Computed values

With r2SCAN+rVV10, we obtain for Sb8S3 (R-3m, no. 166) an atomic volume of 28 Å³ per atom. With DFT-r2SCAN, we obtain for the hafnium zirconium nitride Hf4ZrN6 (Cmcm, no. 63) an atomic volume of 12 Å³ per atom. Calculations on α-Ga4GeO8 with DFT-r2SCAN yield a shear modulus of 82 GPa and a Young modulus of 214 GPa. Calculations on a Zn atom occupying a Cu lattice site in copper mercury indium sulfide Cu2HgIn2S5 (Cm, no. 8) with a hydrogen-like model (on r2SCAN's band mass) (remark: a hydrogen-like estimate) yield a donor ionization energy ΔED from the conduction band edge of 0.01 eV and a deepest defect transition level, from the nearer of the VBM and CBM of 0.01 eV. With DFT-r2SCAN, we obtain for the tantalum oxide Ta6O (C2/m, no. 12) a shear modulus of 85 GPa and a Young modulus of 227 GPa. With DFT-PBEsol, we obtain for the rubidium platinum germanide RbPt5Ge2 (P4/mmm, no. 123) a ΔEf of -0.2 eV per atom. With DFT-r2SCAN, we obtain for ThGeTe (I4/mmm, no. 139) a ΔEf of -1.1 eV per atom. With DFT-r2SCAN, we obtain for the zirconium rhodium germanide ZrRhGe (Pnma, no. 62) a theoretical density of 8.84 g/cm³, a decomposition energy (negative if stable) of -91 meV per atom, an E_coh per atom of 6.01 eV per atom and a density of states at the Fermi energy of 0.62 per eV per atom.